monoclinic zirconium(IV) oxide in P2_1/c, Y_Zr–Nb_Zr center, charge 0, atom: Nb with 7 O at 1.89 to 2.27 Å, part of the defect by r²SCAN ΔSCF (remark: such values missed their lab check, which had only other elements) → Nb 3d core-level binding energy shift relative to substitutional Nb on the Zr site in charge state +1 -0.26 eV, Nb 3d BE shift due to initial-state effects, relative to the Nb-on-Zr defect at q = +1 -0.29 eV, final-state component of the Nb 3d CLS (vs. Nb_Zr with q = +1) 0.03 eV